DFT results

| compound | space group | method | remark | result |
|---|---|---|---|---|
| Cr5C2Se | R-3m | r²SCAN | - | highest magnetic moment on any atom 3.67 Bohr magnetons; μ0M 0.00 T; abs(P(EF)) 0.00 % |
| ZrCu3O4 | P-1 | r²SCAN | the magnetic order is undecided | highest magnetic moment on any atom 0.61 Bohr magnetons; μ0M 0.08 T; abs(P(EF)) 98 %; energy gain of the FM state over the most stable alternative spin configuration 0.0 meV per magnetic atom |
| RbNaCoMnSe3 | P-1 | r²SCAN | the magnetic order is undecided | highest magnetic moment on any atom 4.14 Bohr magnetons; μ0M 0.10 T; energy gain of the FM state over the most stable alternative spin configuration -172.3 meV per magnetic atom |
| K2Fe2O7B2 | P321 | r2SCAN+U+rVV10 | - | highest magnetic moment on any atom 3.70 Bohr magnetons; μ0M 0.00 T; energy gain of the FM state over the most stable alternative spin configuration -142 meV per magnetic atom |
| AcFe5P3 | Cmcm | r²SCAN | - | highest magnetic moment on any atom 2.64 Bohr magnetons; μ0M 1.10 T; abs(P(EF)) 36 %; energy gain of the FM state over the most stable alternative spin configuration 8 meV per magnetic atom |
| VF2 | P42/mnm | r2SCAN+U+rVV10 | - | highest magnetic moment on any atom 2.26 Bohr magnetons; μ0M 0.00 T; energy gain of the FM state over the most stable alternative spin configuration -4 meV per magnetic atom |
| VMn2S4 | Pnma | r2SCAN+rVV10 | the magnetic order is undecided | highest magnetic moment on any atom 4.19 Bohr magnetons; μ0M 0.52 T; abs(P(EF)) 100 %; energy gain of the FM state over the most stable alternative spin configuration -29 meV per magnetic atom |
| ReFeF7 | Pmmm | r2SCAN+U+rVV10 | - | highest magnetic moment on any atom 3.36 Bohr magnetons; μ0M 0.00 T; energy gain of the FM state over the most stable alternative spin configuration -13 meV per magnetic atom |
| FeYAsO6 | P-1 | r2SCAN+U+rVV10 | - | highest magnetic moment on any atom 3.95 Bohr magnetons; μ0M 0.00 T; energy gain of the FM state over the most stable alternative spin configuration -100 meV per magnetic atom |
| FeMgCuO3 | Cm | r2SCAN+U | - | highest magnetic moment on any atom 3.91 Bohr magnetons; μ0M 0.00 T; energy gain of the FM state over the most stable alternative spin configuration -40 meV per magnetic atom |
| Fe2Al2Si3 | C2/m | r²SCAN | the magnetic order is undecided | highest magnetic moment on any atom 0.19 Bohr magnetons; μ0M 0.00 T; abs(P(EF)) 0.00 %; energy gain of the FM state over the most stable alternative spin configuration 0.0 meV per magnetic atom |
| SnGa2Fe | P42/mnm | r²SCAN | - | highest magnetic moment on any atom 1.26 Bohr magnetons; μ0M 0.16 T; abs(P(EF)) 100 %; energy gain of the FM state over the most stable alternative spin configuration 18 meV per magnetic atom |